Calculated properties

HgCd₂Mg₃Te₆ (P3m1)
functional: r2SCAN
remark: without LO-TO splitting
highest phonon wavenumber at q = 0 (without LO–TO splitting): 273 cm^-1

LiRbTe (P4/nmm)
functional: PET-OMat-S (machine-learned potential)
atomic volume: 33.0 A^3/atom

IrVZr (Imma)
functional: PBEsol
bulk modulus B_0: 221 GPa

CrNb₅ (Cmmm)
functional: r2SCAN
density: 8.434 g/cm^3
mean nearest-neighbor separation: 2.687 Å
lattice parameter a: 4.706 Å
length of lattice vector b: 13.35 Å
c-axis length: 3.237 Å
mean first-shell distance at the Nb site: 2.961 Å

YSc2Al3N6 (P3m1)
functional: r2SCAN
hole eff. mass (directional harmonic avg.): 0.448 m0
Voigt–Reuss–Hill shear modulus: 148.2 GPa
modulus of elasticity (Hill average): 363.8 GPa
elastic tensor component C11: 424.6 GPa
elastic tensor component C12: 139.8 GPa

AuPt₅ (P4/mmm), (001)-plane biaxial strain: -2.4%
functional: HSE06
calculated energy gap: 0.00 eV

Zn₅MgO₆ (P3̄m1)
functional: r²SCAN+D3(BJ)-ATM
calculated energy gap: 2.00 eV

ordered Ge₀.₇₅Sn₀.₂₅ (P6̄m2)
functional: PET-MAD-S 1.6 (machine-learned potential)
formation energy from the elements: 0.05 eV/atom

ZrTi3 (Cmcm)
functional: r2SCAN
formation energy from the elements: 0.05 eV/atom

ReMoTiS₆ (Cm), 1.5 GPa
functional: r²SCAN+D3(BJ)
electronic DOS in a window of about ±0.2 eV centered on the Fermi energy: 0.173 states/eV per atom

Ta₂NbZrGe₂ (P4mm)
functional: PBEsol
atomic volume: 17.5 A^3/atom

ZnTiO₃ (zinc metatitanate) (P1̄)
functional: MACE-MPA-0 (machine-learned potential)
atomic volume: 14.8 A^3/atom